Calculated properties

Within r2SCAN, the (100) face of YNbSn (space group P4/nmm, #129) (6.2 Å thick layer) is found to have a surface energy σ of 1.57 J/m².

Neutral Te_i in SrRuTeO6 (space group P312, #149) (27-atom cell, chemical potentials of the pure elements) was studied in r2SCAN+D3(BJ) (remark: doubtful: it includes the strain energy of another functional's geometry), where its E_f equals 3.97 eV.

The (110) face of MgHfNi2Bi2 (space group I-42d, #122) (6.5 Å thick layer) was studied in PET-OMat-S+D3(BJ) (machine-learned potential), where its surface energy σ equals 1.51 J/m².

Within PBEsol, CaLaZn (space group I4mm, #107) is found to have an elastic stiffness constant C13 of 23.24 GPa, an elastic stiffness constant C33 of 48.47 GPa, an elastic stiffness constant C44 of 23.91 GPa, a ν (Hill average) of 0.228, a longitudinal sound velocity v_l (polycrystalline) of 3.603 km s⁻¹ and a transverse sound velocity v_t of the polycrystalline aggregate of 2.139 km s⁻¹.

Vanadium substituting for Nb (site 2 of 3) in Nb3WS8 (space group Cm, #8) (on 1 of 9 sublattice sites) was studied in rVV10, where its lattice parameter a equals 5.757 Å, its b-axis length equals 3.324 Å, its length of lattice vector c equals 24.48 Å, its ⟨d_NN⟩ (dopant site, 6-fold coordination) equals 2.428 Å and its change in average atomic volume equals -0.589 %.

Within r2SCAN, a (11-20) thin film of ordered K0.5Na0.5GeAs (thickness ≈ 8 Å, In substituted for the outermost Na) is found to have a valence band maximum below the vacuum level of 3.41 eV.

Within r2SCAN, Ir_Nb in a sheet of PdNb2Te6 (on 1 of 6 sublattice sites) is found to have a DOS within ~0.4 eV of E_F of 0.278 states/eV per atom.

Within PET-MAD-S 1.6+D3(BJ) (machine-learned potential), a 2D slab of SbSeCl (space group P3m1, #156) (2-layer-thick film) is found to have a cleaving energy of 0.33 J/m².

Neutral V_Co in ordered TiCoNiGa0.5Al0.5 (space group P-4m2, #115) (32-atom cell, chemical potentials of the pure elements) was studied in r2SCAN, where its E_f equals 0.90 eV.

Neutral V_Rb (site 2 of 2) in Rb3LaCl6 (space group R-3, #148) (cell size N_atoms = 30) was studied in PBEsol, where its largest local magnetic moment (spin contribution) equals 0.120 Bohr magnetons.

Neutral Au_Ga (site 2 of 2) in Sc4AuGa3 (space group P4/mmm, #123) (cell size N_atoms = 32) was studied in r2SCAN+rVV10, where its DOS within ~0.4 eV of E_F equals 0.576 states/eV per atom.

Within r2SCAN+rVV10+SOC, nickel(II) telluride (space group R3m, #160) is found to have a DOS within ~0.2 eV of E_F of 0.544 states/eV per atom.